Computed values

Formula  Symmetry  System  Method  Remark  Result
amorphous MgAl$_{2}$O$_{4}$ network  -  one Kr atom, at one cell's bottleneck, in a ring of 5 Al, 1 Mg and 6 O atoms, centred 1.3 Å from the nearest atom of the undisturbed glass, closest contact Kr to O 2.50 Å  PBE0-D3(BJ) on r2SCAN+rVV10 geometries  not checked against measurements; a learned potential made the glass; bonds of the glass change; a lower path may be missing  permeation energy barrier ΔE$_{perm}$ (top of the easiest pathway through the glass, with the free gas as zero) 5.51 eV; diffusion barrier (highest point on the lowest-barrier path through the glass, relative to the lowest-energy site) 3.55 eV
a-ZrO$_{2}$-coated a-Al$_{2}$O$_{3}$  -  O atom (bonded to 3 Al at 1.75 to 1.96 Å; 4.3 Å from the defect's centre; 4.7 Å into the amorphous Al2O3 from the interface) at an O vacancy (charge +2; 3.0 Å into the amorphous Al2O3 from the interface) in a stack  HSE06  one small model of the interface; includes a wider rearrangement of the stack  ground-state intrinsic atomic orbital (IAO) charge on the oxygen atom -0.89 e
GaSb  F$\bar{4}$3m  Si on Sb's site at the Ga core of the 90° Shockley partial, Burgers vector 1/6⟨112⟩, line along ⟨110⟩, glide plane (111), core structure: glide set, with the double-period reconstruction, one defect per 17.3 Å of line  r2SCAN  this method missed its lab check in Si; includes the potential of a charged line, which depends on the cell  dislocation binding energy for a Fermi level 0.07 eV above the valence band maximum, positive if attractive -0.14 eV; dislocation binding energy for a Fermi level 0.37 eV above the valence band maximum, positive if attractive -0.21 eV
monoclinic HfO$_{2}$  P2$_{1}$/c  missing oxygen atom paired with sulfur on the oxygen site (v$_{O}$–S$_{O}$), charge -1, spin 1/2, on the O site with 3 Hf at a mean 2.08 Å and the O site with 3 Hf at a mean 2.08 Å, about C1 symmetry, nucleus: Hf with 6 O at 2.04 to 2.31 Å and 1 S at 2.40 Å, 4.46 Å from the atom with the most spin  DD-PBE0 on HSE06 geometries  hardly checked against measurements for such a metal; this charge is never the stable one; the orbital term is left out, and may be large; the isotropic part lacks core polarization  isotropic component of the ¹⁷⁷Hf hyperfine tensor 24.2 MHz; dipolar ¹⁷⁷Hf hyperfine coupling constant T (A∥ = a$_{iso}$ + 2T) 1.34 MHz
Co substituting for Al at the coincidence interface of NiAl(110) with Ta-terminated WC-type TaN(0001)  -  one solute atom per 1.51 nm², matched at 13:20 surface cells, rotated by 16.1°, TaN strained by 1.5% and -0.6%  r2SCAN  not checked against measurements; an idealized interface, with no sites tried inside the TaN; the host has moments that may be an artifact; its electronic state is unsure; the conductor would break within itself first  segregation energy at the TaN fracture surface relative to substitutional solute in bulk NiAl (negative if favourable) 1.13 eV
adsorbate-free Mo(110)  -  reaction Cu(acac)2 → Cu(acac)* + acac* (dissociative adsorption), slab model with a 1.12 nm² lateral cell  r2SCAN+rVV10  a bond of the adsorbed molecule has already changed  ΔE$_{ZPE}$ of adsorption, prior to reaction -0.12 eV
reaction Ir(EtCp)(chd)* + O* → Ir(chd)* + cyclo[C(CH2CH3)(O)CHCHCHCH]* on Ir(100)  -  chd: 1,3-cyclohexadiene  rev-vdW-DF2  DFT didn't follow the whole path  Ir-C bond length in the transition state (breaking bond) 2.20 Å; carbon-oxygen distance in the activated complex (bond being formed) 4.00 Å; absolute value of the transition-state imaginary frequency, frozen slab 61 1/cm; q$_{ads}$(TS), net Bader charge -0.55 e; zero-point energy contribution to the forward activation barrier -0.08 eV
Si(110) surface with all other sites capped by H  -  band of the Si-H stretch of SiH bonded to three Si (4 modes per cell) beside the reacting site before the step GaCl3(g) → GaCl2* + Cl* (at two bonded surface atoms (bare Si and bare Si)), computational cell 1.3 nm² in area  r2SCAN+rVV10  -  intensity-weighted mean harmonic frequency 2143 1/cm; anharmonic frequency (Morse estimate) 2063 1/cm; harmonic freq. (deuterated, H → D) 1541 1/cm
clean hexagonal La$_{2}$O$_{3}$(0001)  -  reacted HBr (split into Br (on La) and H (on O)), adsorbed at an areal density of 0.83/nm²  r2SCAN on r2SCAN+rVV10 geometries  other products may be lower  ΔE$_{vac}$ (adsorbate-covered minus adsorbate-free surface) 0.55 eV
reaction Ru(CH2CHCHCH2)(PhEt)* → Ru(CH2CHCHCH)(PhEt)* + H* on Ru(10-11)  -  PhEt: ethylbenzene  optB88-vdW//rev-vdW-DF2  the same calculation in rev-vdW-DF2 missed its lab check; an adsorbate's ring lies on the surface, and has nearly left its metal  activation barrier relative to the adsorbed reactant 0.40 eV
amorphous Ga-Zn oxide (Ga:Zn = 1:5)  -  Zn atom (bonded to 4 O; 2.84 Å from the defect) at an O vacancy holding one H (charge +1; as H on metal; the missing O was bonded to 1 Ga and 2 Zn; nearest metals Zn at 1.7 Å, Zn at 1.9 Å, Ga at 2.4 Å, Zn at 2.8 Å and Zn at 2.8 Å)  LAK on r2SCAN geometries  such values missed their lab check; a learned potential made the glass  C_Q (e²qQ/h) of ⁶⁷Zn 20.9 MHz
monoclinic Ga$_{2}$O$_{3}$  -  missing oxygen atom paired with carbon on the oxygen site (v$_{O}$–C$_{O}$), charge -1, spin 1/2, on the O site with 3 Ga at a mean 1.91 Å and the O site with 4 Ga at a mean 2.01 Å, about Cs symmetry, nucleus: O with 4 Ga at 1.89 to 2.06 Å, 1.89 Å from the atom with the most spin  HSE06  this charge is never the stable one  ¹⁷O A-tensor eigenvalue of smallest magnitude -35.9 MHz; intermediate-magnitude principal value of the ¹⁷O hyperfine tensor -36.3 MHz; largest-magnitude principal value of the ¹⁷O hyperfine tensor -62.1 MHz; core-polarization contribution to the ¹⁷O isotropic hyperfine coupling constant 6.46 MHz
amorphous HfO2 on amorphous InGaZnO4  -  O atom (bonded to 4 Hf at 2.11 to 2.36 Å; 2.7 Å from the defect's centre; 3.4 Å into the amorphous HfO2 from the interface) at an O vacancy (charge +2; 1.9 Å into the amorphous HfO2 from the interface) in a stack  r2SCAN ΔSCF on HSE06 geometries  atoms' shifts narrowly missed their lab check; one small model of the interface; includes a wider rearrangement of the stack; atoms move off their sites; the defect has rebonded away from its first site  O 1s binding energy shift with respect to the same atom without the defect 0.50 eV
TS of the protolysis TiBr$_{4}$(g) + CH$_{3}$C(O)OH(g) → Ti(CH$_{3}$C(O)O)Br$_{3}$(g) + HBr(g)  -  via the spin-singlet route  ωB97X-D3(BJ)  -  r_H–Br (forming bond) 1.45 Å; Mayer bond index for the forming H-Br bond 0.89
4H-SiC  P6$_{3}$mc  molybdenum interstitial (Mo$_{i}$), 4H polytype, charge +3, spin 3/2, about C3v symmetry, nucleus: C with 4 Si at 1.76 to 1.89 Å, 4.02 Å from the atom with the most spin, mean of 3 alike  HSE06  the ground state is unsure  ¹³C isotropic hyperfine parameter a$_{iso}$ 3.40 MHz; anisotropic ¹³C HFC A$_{aniso}$ (A∥ = A$_{iso}$ + 2A_aniso) 1.01 MHz; Voronoi atomic spin population ρ 0.024 electrons; s-orbital spin population in the atom's PAW sphere 0.002 electrons; p contribution to the site's PAW-sphere spin magnetisation 0.014 electrons
the reaction Ti(CH3CH(CH3)O)4* → Ti(CH3CH(CH3)O)3* + CH3CH(CH3)O* on Si-terminated C54-TiSi2(111) precovered with 2.8 CH3CH(CH3)O per nm²  -  1.82 nm² cell  harmonic transition-state theory on RPBE//rev-vdW-DF2  the surface itself rearranges; the search may have missed a lower arrangement of the layer; may be too fast, as any rise to the separated fragments isn't counted; the reactant is unbound in this method, so this means little  log10 k$_{f}$(200 °C) in s⁻¹ -23.3; log10 k$_{f}$(300 °C) in s⁻¹ -17.5; log10 k$_{f}$(400 °C) in s⁻¹ -13.5
a shorted capacitor of polar (Pca21) Hf0.5Zr0.5O2 (001) on Ti-ended TiN(111) and under Al(111)  -  8 cation planes thick, ordered alloy, rock-salt TiN and fcc Al strained to fit the film, abrupt single-domain model, polarization counted from cubic fluorite, polarized away from the top interface  PBEsol on r2SCAN+rVV10 geometries  the same calculation in HSE06 missed its lab check; the top electrode is strained by up to 6.9%; an electrode reconstructed; the film became distorted at an interface  n-type Schottky barrier with polarisation pointing away from the interface 1.09 eV; conduction-band offset from the electrode Fermi level (P toward the interface) 0.29 eV; depth of the valence-band maximum below the electrode Fermi level (P away from the interface) 2.89 eV; φ$_{Bp}$ at the interface where P points from the film into the electrode 3.69 eV
GaN  -  missing gallium atom paired with manganese on the gallium site (v$_{Ga}$–Mn$_{Ga}$), charge +1, spin 2, about C1 symmetry, nucleus: Ga with 4 N at 1.93 to 1.97 Å, 6.1 Å from the atom with the most spin  PBEsol on HSE06 geometries  a state with opposed spins is lower; the ground state is unsure; the isotropic part lacks core polarization  ⁶⁹Ga isotropic hyperfine coupling -18.9 MHz; ⁶⁹Ga anisotropic hyperfine parameter b (A∥ = a + 2b) 0.36 MHz
zinc-blende CdTe  F-43m  vacancy of Cd, net spin 0 μB at charge 0 and 1 μB at charge -1  r2SCAN  the spin is unsure; one charge is never the lowest (negative U); one vibration describes it poorly; from an extrapolated curve; such barriers missed their lab check, and real ones can be far lower  Marcus barrier for electron capture in charge state 0 0.01 eV; E$_{b}$,p (classical, CC diagram, q = -1 before capture) 0.43 eV; hole capture barrier from Marcus theory (initial charge state -1) 0.24 eV
hydroxylated α-Al2O3(0001), with 15.3 bridging OH per nm²  -  band of the antisymmetric Hf-O stretch of O bonded to two Al and Hf (mixed with the skeletal bend at Al bonded to six O; the higher in wavenumber of 2 such; one mode per cell) at the reacting site after the step O-H* + (O)2HfCl2* → (O)3HfCl* + HCl (earlier: HfCl4 binds at O-H and loses Cl as HCl, then the grafted group loses Cl as HCl to another O-H), 1.4 nm² cell  r2SCAN+rVV10  the product may have lower forms; less sure, as it couples to atoms that were held  relative weight of the specified vibration in the band 45 %
V_N near the Al$_{0.5}$Ga$_{0.5}$N/GaN(0001) interface, with the Al$_{0.5}$Ga$_{0.5}$N pseudomorphic  -  6.1-Å depth in Al$_{0.5}$Ga$_{0.5}$N relative to interface 1, where Al$_{0.5}$Ga$_{0.5}$N meets the (0001) Ga-face of GaN, 2 bonds to Al and 2 to Ga  HSE06  one site in one model  total spin magnetization in charge state -1 0.00 μ_B; shortest Al-Ga distance across the vacancy in charge state -1 2.72 Å
Tb-doped monoclinic Hf$_{0.5}$Zr$_{0.5}$O$_{2}$ (P21/c) with Tb on 18.8% of cation sites and charge-compensating vacancies on 4.69% of O sites  -  0 GPa, Hf$_{13}$Zr$_{13}$Tb$_{6}$O$_{61}$ quasirandom supercell, single configuration  r2SCAN+rVV10  -  mean static dielectric constant at fixed strain 17.8; smallest principal component of the clamped static dielectric tensor 15.7; ε$_{2}$^S (static, ε$_{1}$^S ≤ ε$_{2}$^S ≤ ε$_{3}$^S, principal values) 18.4; highest principal component of the static clamped-strain permittivity 19.3
pristine rutile GeO$_{2}$(110) after adsorption of 2.8 HCl/nm²  -  periodic surface cell, 1.07 nm² in area  r2SCAN+rVV10  sensitive to the slab's thickness  q_H from Bader charge analysis, averaged over added H with 1 O in the first coordination shell 0.64 e; d_H-O (avg.), added H bound to 1 O 0.985 Å
amorphous In-Ga oxide (In:Ga = 3:1)  -  In atom (with a share of the trapped electrons; neighbours O at 2.08, 2.18 and 2.24 Å; nearest metal In at 2.97 Å; 1.56 Å from the defect) at an O vacancy (charge 0; the missing O was bonded to 3 In; nearest metals In at 1.6 Å, In at 2.2 Å, In at 2.6 Å, In at 2.8 Å and Ga at 3.0 Å)  r2SCAN  a learned potential made the glass  change in atomic-sphere s occupancy Δn$_{s}$ (same atom, with the defect minus without) 0.20
WC  P$\bar{6}$m2  iron diffusion via vacancies, occupying the W lattice site, associated with a missing W atom  RPBE on r2SCAN geometries  -  transition-state iron magnetic moment 0.59 μ_B
cubic Y2O3  Ia-3  Al on Y's site next to Ge on Y's site, charge -1, on the Y site with 6 O at 2.25 to 2.33 Å and the Y site with 6 O at 2.28 Å, atom: Al with 4 O at 1.80 to 1.89 Å, part of the defect  HSE06 ΔSCF on r2SCAN geometries  such values missed their lab check, which had only other elements  Al 2p BE shift referenced to the aluminum-on-yttrium defect with charge 0 -0.64 eV
TiN  Fm$\bar{3}$m  open step along [11-2] on the Ti-ended (111) surface, single-layer height, without reconstruction  LDA on rescaled PBEsol geometries  the same calculation in r2SCAN+rVV10 missed its lab check; the unreconstructed terrace may be unstable against steps  E$_{step}$ per unit length (extrapolated to L → ∞ from terrace widths L = 4.5–13.4 Å) -200.9 meV/Å
ligand-exchange pathway from Pt(CH$_{2}$CHCH$_{2}$)$_{2}$ + GeH$_{4}$ to PtH(CH$_{2}$CHCH$_{2}$) + GeH$_{3}$CH$_{2}$CHCH$_{2}$ in the gas phase  -  -  ωB97X-D3(BJ)  -  length of the reacting Pt–C bond in the first reactant 2.11 Å; Mayer bond order of the reacting Pt-C bond in the first reactant 1.77; q$_{Hirshfeld}$(Pt) in the first reactant 0.27 e; length of the reacting Ge–H bond in the second reactant 1.53 Å; Mayer bond order in reactant 2 of the Ge–H bond involved in the reaction 0.96; Hirshfeld partial charge on the Ge atom of the second reactant 0.24 e
Si$_{2}$H$_{6}$ adsorbed on the Si-terminated TaSi$_{2}$(10$\bar{1}$2) surface precovered with 11.8 Si atoms/nm²  -  slab area 1.53 × 10⁻¹⁴ cm² per cell  optB88-vdW//rev-vdW-DF2  the same calculation in rev-vdW-DF2 missed its lab check on clean surfaces; an adsorbate has partly split; it may split as it lands; it binds differently on the clean surface  change in adsorption energy relative to the clean surface (positive = weaker binding) 0.61 eV
interstitial H near the interface of Al2O3 on In-terminated InAs(001)  -  0.1 Å into the amorphous Al2O3 from interface 2, the lower cation-terminated (001) face of InAs against Al2O3, bonded to 1 O at charge +1, bonded to 1 O at charge -1  HSE06  one site in one model; the H stays a proton, with its electrons on the stack's own atoms; a charge may be bound only by the small cell; this method missed its lab check  isotropic hyperfine coupling constant A$_{iso}$ of the 115In nucleus with the most spin density, charge state 0 3160.7 MHz
adsorbate-free Cu(111)  -  C atom (in CH3; bonded to 3 H, and to 3 Cu of the surface) of the adsorbed product of the step InMe3 → InMe2* + Me*, adsorbed at an areal density of 1.14/nm²  r2SCAN ΔSCF on r2SCAN+rVV10 geometries  its lab check passed, but had no case like this; the product may have lower forms  C 1s core-level binding energy relative to E$_{F}$ (calibrated against one experimental peak) 283.59 eV
ordinary bond between two Ge atoms close to where nitrided GeO$_{2}$ meets the (001) face of germanium  -  1.1 Å into the Ge from interface 2, total charge 0, reaction: among the atoms of Ge-Ge + NH3, a step that breaks Ge-N, Ge-Ge and N-H and forms Ge-H, Ge-H, Ge-O and Ge-N  RPBE  one path at one site in one model; an end point may not be fully relaxed; the path dips below its start; not checked against measurements  E$_{IS}$ − E(site⁰) − E(NH$_{3}$, gas) 1.37 eV